Formula, Symmetry, Case, Method, Calculated band gap [eV], measured
silver indium diselenide (010), Pna2_1, 12.8 Å film, HSEsol, 1.62, bulk AgInSe2 (I-42d): band gap 1.2 eV
BaCa2P2, P-3m1, "(10-11) surface, 14.5 Å film", HISS, 2.40, -
Sc2Mn3Zn4, Fmmm, -, HISS, 0.00, -
pentacopper silicide (10-10), P-62m, 11.4 Å film, HSE06, 0.00, -